Simulation summary

LaRu2Si2N [I4/mmm], -1.5% uniaxial strain along [110] by PET-OMat-S (machine-learned potential) -> strain energy 1.924 meV per atom, uniaxial stress (+ tensile, − compressive) -2.481 GPa
LiZnP [F-43m] by AM05 -> lowest optical phonon frequency at Γ (imaginary shown as negative) 245.4 1/cm
W$_2$IrCo [P4/mmm] by r2SCAN -> crystallographic density D$_x$ 18.47 g cm⁻³, average nearest-neighbor distance ⟨d$_{NN}$⟩ 2.650 Å, unit-cell parameter a 2.712 Å, cell parameter along the c axis 7.563 Å, average distance from the Co site to its 12 nearest neighbors 2.656 Å
Mg2SSe [R-3m] by r2SCAN -> theoretical E$_g$ (direct) 3.411 eV
TiPdAu [I4mm] by PBEsol (remark: without LO-TO splitting) -> highest optical phonon frequency at Γ 218 1/cm
Sr4S2BrCl3 [Cm] by PET-MAD-S 1.6 (machine-learned potential) -> lowest optical phonon frequency at Γ (imaginary shown as negative) 63.62 1/cm
Pd$_2$NiSn [Fm$\bar{3}$m] by AM05 -> density of states within about 0.2 eV of the Fermi energy 0.607 states/eV per atom, average band velocity magnitude at E$_F$ 5.696 10⁵ m/s
Ba$_2$LaNbO$_6$ [R$\bar{3}$], biaxial ε$_∥$ = +0.8%, (0001) plane by HISS+SOC -> theoretical bandgap energy 5.34 eV